Computed values

According to MACE-MPA-0 (machine-learned potential), tetragonal Pt6AlGe (I-42m) has a K_0 of 222 GPa. At the EAM (force field) level, tetragonal AgCu8 (I4/mmm) shows a K_0 of 141 GPa. At the PET-MAD-S 1.6 (machine-learned potential) level, monoclinic TaNbMoP3 (Cm) shows a K_0 of 175 GPa. At the SevenNet-l3i5 (machine-learned potential) level, trigonal HfNbV2N4 (P3m1) (remark: doubtful: it relaxed to a cell whose proportions differ from the given one's by over 8%) shows a K_0 of 307 GPa. At the AM05 level, cubic Ba2AuCu (Fm-3m) shows a K_0 of 31 GPa. According to DFT-PBEsol, rhombohedral TaNb2B6 (R-3m) has a K_0 of 308 GPa. According to PET-OMAD-S (machine-learned potential), tetragonal Ta2V (I4/mmm) has a K_0 of 174 GPa. According to PET-MAD-S 1.6 (machine-learned potential), hexagonal Sc4InN2S (P-6m2) has a K_0 of 106 GPa. At the DFT-HSE06 level, cubic Zr3SiC (Pm-3m) shows a K_0 of 153 GPa. According to DFT-PBEsol, orthorhombic BeZnS2 (Pmc21) has a K_0 of 87 GPa. According to DFT-HSE06, orthorhombic Pt2CuLi (Pmmm) has a K_0 of 143 GPa. According to HISS, tetragonal MgRh2NiC (P4/mmm) has a K_0 of 225 GPa. At the HISS level, triclinic AgGaCl3Br (P1) shows a K_0 of 4 GPa. According to EAM (force field), tetragonal Ag8Al (I4/mmm) has a K_0 of 100 GPa. At the DFT-PBEsol level, trigonal Li3YAs2 (P-3m1) shows a K_0 of 58 GPa. According to DFT-PBEsol, tetragonal Ca4PbTeSe4 (I4/m) has a K_0 of 50 GPa. According to DFT-PBEsol, rhombohedral InAlPAs (R3m) has a K_0 of 69 GPa. At the PET-OMat-S (machine-learned potential) level, tetragonal RuCoNiAl3 (P4mm) shows a K_0 of 171 GPa. At the DFT-r2SCAN level, hexagonal titanium trialuminide (TiAl3) (P63/mmc) shows a K_0 of 114 GPa. Experimentally, TiAl3 (tI8, I4/mmm) has a bulk modulus of 105.6 GPa (polycrystal, average of single-crystal constants). At the PET-OMat-S (machine-learned potential) level, tetragonal ordered In0.8Al0.2P (I-4) shows a K_0 of 63 GPa. According to DFT-PBEsol, hexagonal CaCdPH (P63mc) has a K_0 of 56 GPa. According to DFT-PBEsol, tetragonal K2ZnSiTe4 (I-42m) has a K_0 of 21 GPa. At the DFT-PBEsol level, Hf4AuC2As (P-6m2) shows a K_0 of 177 GPa. According to DFT-PBEsol, cubic ordered ScSb0.25As0.75 (Pm-3m) has a K_0 of 85 GPa. At the DFT-PBEsol level, monoclinic TiIn3N4 (Pm) shows a K_0 of 132 GPa. According to DFT-PBEsol, tetragonal Pt4AuCu (P4/mmm) has a K_0 of 245 GPa. According to rVV10, trigonal Ge3SeS5 (P3m1) has a K_0 of 40 GPa. At the DFT-PBEsol level, orthorhombic MoPd5 (Cmmm) shows a K_0 of 221 GPa. According to PET-OMat-S (machine-learned potential), monoclinic Cs2Au2Te5Se (C2) has a K_0 of 10 GPa. According to PET-OMAD-S (machine-learned potential), monoclinic ZrO2 (P21/c) has a K_0 of 168 GPa. In experiments on it, the bulk modulus is 210 GPa (ZrO2 type, 7-coordinated). At the PET-OMat-S (machine-learned potential) level, trigonal ordered Nb0.5Ta0.5Al5 (P312) shows a K_0 of 107 GPa. According to DFT-PBEsol, rhombohedral AuAlTe2 (R-3m) has a K_0 of 50 GPa.